Compound & Space group & Case & Method & Remark & Result \\
\hline
hexagonal vanadium diboride & - & DFT-r2SCAN optimised crystal structure & r2SCAN + Boltzmann transport with a constant relaxation time & this method missed its lab check on Hall coefficients for a constant mean free path & 295 K ordinary Hall coeff. (low field, B along a, − for electrons, + for holes) -1.08 ×10⁻¹⁰ m³/C; ordinary weak-field Hall coefficient at 295 K with the field along the c axis (negative for electron-like carriers) -1.11 ×10⁻¹⁰ m³/C; ordinary Hall coefficient R0 in the weak-field limit at 295 K, averaged over directions (negative for electron-like carriers) -1.09 ×10⁻¹⁰ m³/C \\
perovskite SrTiO3 with 4 Sr replaced by Ca in a supercell of 8 formula units & - & one quasi-random cell, (001) film clamped to the lattice of SrMoO3, space group Pm, pseudocubic axes a ≤ b & r2SCAN+rVV10 & this method missed its lab check; the perovskite cell's tilts and polarity may come from its cation order; for one orientation of the dopants; the cell is polar, so this may be a frozen ferroelectric's response; r2SCAN+rVV10 missed a lab check of how strain shifts anatase's soft mode; omits the quantum motion that keeps real SrTiO3 non-polar & polar soft-mode frequency ωSM along a 170 cm⁻¹; frequency of the soft mode polarized along b 71 cm⁻¹; soft-mode frequency ωs in the c direction 108 cm⁻¹; ratio of the soft-mode dielectric strength to the ionic permittivity along a 0.11; fractional soft-mode contribution to ε_ion along b 0.44; soft-mode dielectric strength normalised to the sum over all polar phonons (E ∥ c) 0.17 \\
(0001)-oriented α-quartz SiO2 taken from a bare surface of siloxane bridges to a loading of 4.9 adsorbed HCl per nm² & - & cell area 1.44 nm² & r2SCAN+rVV10 & a rebuilt layer, which a real surface needn't reach; from a provisional projection & average H–O ICOHP of added H bonded to 1 O -9.11 eV; ICOBI bond index of the H–O bonds, averaged over added H with O coordination number 1 0.75 \\
amorphous InGaZnO4 (cooled at 270 K/ps) & - & O atom (bonded to 3 Ga; 2.71 Å from the defect) at an O vacancy (charge +2; the missing O was bonded to 1 Ga and 2 Zn; nearest metals Zn at 2.2 Å, Zn at 2.4 Å, Ga at 2.5 Å, Ga at 2.7 Å and Ga at 2.7 Å) & r²SCAN & not checked against measurements; a learned potential made the glass; includes a lasting rearrangement of the glass; without the cell's charged background, about 0.2 eV higher per unit of positive charge; with the core hole its sign may differ & initial-state O 1s core-level binding energy shift relative to the O average in the defect-free film -0.30 eV; O 1s binding energy shift in the initial-state approximation, relative to the same atom without the defect 0.24 eV \\
polar Pca2₁ phase of HfO2 with 3.12 cat.% C & - & zero stress, single Hf31CO64 SQS, single domain, axis 1 ∥ long axis, axis 3 ∥ P (fluorite reference) & r2SCAN+rVV10 & not checked against measurements & stiffness matrix element C11 389 GPa; stiffness matrix element C22 396 GPa; stiffness matrix element C33 399 GPa; stiffness matrix element C23 131 GPa; stiffness matrix element C13 118 GPa; stiffness matrix element C12 147 GPa \\
the gas-phase ion-pair formation e⁻ + ZnCl2(NMe3) → ZnCl(NMe3)⁺ + Cl⁻ + e⁻ & - & - & ωB97M-V//ωB97X-D3(BJ) & not checked against measurements & thermochemical reaction threshold ΔE(0 K) 6.85 eV \\
SiH4 on Mo(110) with 8.9 preadsorbed Cl atoms per nm² & - & A = 1.12 nm² & rev-vdW-DF2 & this method missed its lab check on clean surfaces; an adsorbed state may be short-lived; it may split as it lands; it binds differently on the clean surface & change in E_ads with respect to the pristine surface (positive = less strongly bound) 2.27 eV \\
Si(001)-(2×1) slab with the remaining surface sites passivated by hydrogen & - & gain peak (mostly the symmetric C-H stretch of CH3 bonded to Ge) in the infrared difference spectrum (after less before, reacting groups only, field normal to the surface, 20 cm-1 line width) of the step SiH3CH3(g) → SiH3* + CH3* (at neighbouring atoms of two dimers in one row (bare Ge and bare Ge)), simulation cell of 2.4 nm² & r2SCAN+rVV10 & the product may have lower forms & band position (harmonic approximation) 3030 cm⁻¹ \\
second transition state in the aqueous cleavage of the Si-O bond of Si(OH)3-OHf(OH)3 (a cluster model of a silicate of Hf) by acid hydrolysis with H3O⁺ & - & 3 further explicit waters, etchant at 1 mol/L, associative path; at this point: H transfer & B3LYP-D4/C-PCM & - & Si–O distance to the leaving group 1.727 Å; magnitude of the imaginary wavenumber 580 cm⁻¹ \\
amorphous In-Ga oxide (In:Ga = 3:1) & - & O atom (bonded to 3 In and 1 Ga; 2.98 Å from the defect) at an O vacancy (charge 0; the missing O was bonded to 1 In and 2 Ga; nearest metals Ga at 1.6 Å, Ga at 1.9 Å, In at 2.0 Å, Ga at 3.2 Å and In at 3.2 Å) & HSE06 on r2SCAN geometries & such values missed their lab check; a learned potential made the glass & oxygen-17 quadrupolar coupling C_Q -2.68 MHz \\
amorphous indium gallium zinc oxide with an atomic ratio of In:Ga:Zn = 4:1:1 & - & O atom (neighbours Zn at 1.94 Å (which has 4 O), Zn at 1.95 Å (4 O), In at 2.02 Å (3 O); 2.99 Å from the defect) at an O vacancy holding one H (charge -1; as H on metal; the missing O was bonded to 3 In and 1 Ga; nearest metals In at 2.2 Å, In at 2.2 Å, Ga at 2.6 Å, In at 2.9 Å and In at 3.0 Å) & r²SCAN & such values missed their lab check; a learned potential made the glass; metals trap two of the electrons, and in HSE06 such forms are almost never as stable as charge +1; includes a lasting rearrangement of the glass; the sign means little, as η is near 1 & oxygen-17 quadrupolar coupling C_Q 4.09 MHz; quadrupole asymmetry parameter η 0.95 \\
loss of one H atom from adsorbed CH3C(O)O to the Ir(111) surface, leaving CH2C(O)O* and H*, at an oxygen precoverage of 9.7 atoms per nm² & - & A = 1.03 nm² & harmonic transition-state theory on RPBE//rev-vdW-DF2 & the layer rearranges into a higher form than its reference, and a lower one may exist; the barrier may be too high, as the path starts above the reactants' lowest state; the search may have missed a lower arrangement of the layer & log10 of the rate constant of the forward reaction in s⁻¹ at 200 °C -10.7; log10 of the rate constant of the forward reaction in s⁻¹ at 300 °C -6.8; log10 of the rate constant of the forward reaction in s⁻¹ at 400 °C -4.1; log10 of the reverse rate constant in s⁻¹ at 300 °C, per site at unit coverages 9.4 \\
HfO2(-111) (monoclinic, hydroxylated, 2.3 terminal OH nm⁻² + 2.3 bridging OH nm⁻²) & - & surface O atom (bonded to H and Hf, and to Hf of the adsorbate; donating an H bond to I; 0.1 Å above the adsorbate-free surface's top heavy atom) beside reacted HfI4 (split into HfI3 (on Hf and O) and I (on Hf)), adsorbate coverage of 0.76 per nm² & r2SCAN ΔSCF on r2SCAN+rVV10 geometries & its lab check passed, but had no case like this; other products may be lower & binding energy Eb of the oxygen 1s level with respect to the vacuum level of the surface without adsorbates (calibrated to one measured line) 536.51 eV; O 1s chemical shift referenced to the substrate's own O 1s line 1.31 eV; O 1s initial-state shift vs. the substrate line 0.85 eV; O 1s final-state shift vs. the substrate line 0.46 eV \\
TiSi2 & Cmcm & Cl on Si's site, the 4c Si site whose nearest neighbor is Si at 2.38 Å & PBEsol & not checked against measurements & E_f − E_f,min for Cl sites, Ti-rich limit bounded by zero native defect formation energy 0.00 eV; E_f − E_f,min for Cl sites, Si-rich limit bounded by zero native defect formation energy 0.10 eV; E_f − E_f,min for Cl sites at mid-range chemical potentials 0.00 eV \\
aqueous-phase deprotonation [Fe(C3H4N2)(H2O)5]³⁺ → [Fe(C3H4N2)(OH)(H2O)4]²⁺ + H⁺ & - & ligand, in any protonation state: pyrazole & ωB97M-V/C-PCM//B3LYP-D4 with no outer waters and a literature proton hydration energy & the same calculation in ωB97M-V/SMD missed its lab check & −log₁₀ Ka (T = 25 °C) -13.7 \\
θ-CuAl2(001) slab with one O atom substituted at the Cu site 3.5 Å below its Al-terminated surface & - & O does not stay on-site when relaxed & rev-vdW-DF2 & metastable, as the impurity lies lower away from the site & height of O relative to the top atomic plane of the clean surface -3.24 Å; O offset from the lattice site 1.62 Å; d_min(O–Al) 1.80 Å; net charge on oxygen (Bader partitioning) -1.74 e; Δr_max (host atoms) 0.21 Å \\